With transition-state theory on optB88-vdW//r²SCAN+rVV10 (no better than guessing on published processes), we obtain for the initial uptake of tetrakis(dimethylamido)hafnium after the inhibitor 3-hexyne (100 Pa; a full layer wherever it stays) on clean W(110) vs. a-Si₃N₄, σ(NH₂) = 4.3 nm⁻², σ(NH) = 4.3 nm⁻² (partial pressure of the precursor: 10 Pa) (remark: r2SCAN+rVV10 missed its lab check on sticking probabilities; first steps on ideal surfaces, not a film's selectivity; one patch of a glass that a learned potential made; the slab has a lower form; this approach missed its lab check on selectivity; uptake on W(110) is rough) a log10 uptake rate on W(110) minus log10 uptake rate on Si₃N₄ at 150 °C of -19.8, a log10 uptake rate on W(110) minus log10 uptake rate on Si₃N₄ at 250 °C of -16.4 and a log10 uptake rate on W(110) minus log10 uptake rate on Si₃N₄ at 350 °C of -13.8.